r2SCAN on r2SCAN+rVV10 geometries gives a C atom (in a molecule with no bond to the surface; bonded to 3 C) of intact adsorbed benzaldehyde on (101) surface of α-cristobalite SiO<sub>2</sub> with a single-silanol density of 4.9 nm⁻² (coverage 0.61 per nm²) a C Bader charge (ground state) of -0.04 e, a final-state Bader charge of C, including the core-hole charge of -1.25 e and an increase in the adsorbate's Bader electron population with the core hole (an overestimate of the charge transfer) of 0.08.